First-principles data

When Sn4S5Te2Se [Cm] is calculated with DFT-PBE (remark: doubtful: it includes the strain energy of another functional's geometry), the energy relative to the composition-weighted average of Sn<sub>4</sub>S<sub>5</sub>Se<sub>3</sub> and Sn<sub>4</sub>S<sub>5</sub>Te<sub>3</sub> in their Cm forms is 4.299 meV atom⁻¹.